Crystal; Space group; System; Theory; Remark; Result
Y₂SiSe; R3̄m; (112̄0) face, film 12.1 angstroms in thickness; r2SCAN; -; DOS within ~0.2 eV of E_F 0.292 states/eV per atom
Al₂GaIn₅As₈; Amm2; -; r2SCAN; -; mean atomic volume 26.2 Å3/atom
In₃Ag₂RhLa₃; P31m; neutral lanthanum monovacancy, cell size N_atoms = 27; r2SCAN; -; DOS within ~0.4 eV of E_F 0.777 states/eV per atom
Al₄InP₅; I4̄m2; tin incorporated on the indium sublattice, substitution level 1/5; r2SCAN+D3(BJ)-ATM; doubtful: it includes the strain energy of another functional's geometry; substitution energy E_sub 1.61 eV
Ga2AlInP3As; Cm; -; WC; doubtful: it includes the strain energy of another functional's geometry; mixing enthalpy with respect to Cmm2 Ga₂Al₂P₃As and Cmm2 Ga₂In₂P₃As 4.790 meV atom⁻¹
Sr₃SeTe₂; Immm; -; PBEsol; doubtful; average electron effective mass 0.36 m_e
cotunnite-type CaH2; Pnma; neutral He interstitial, 24-atom cell; PBEsol; -; "theoretical widest gap in the density of states around E_F 2.744 eV; theoretical occupied-unoccupied gap 2.744 eV"
NaAsS₂; C2/c; (001) face, film 8.2 angstroms in thickness; HSE12; -; E_vac − E_VBM 5.58 eV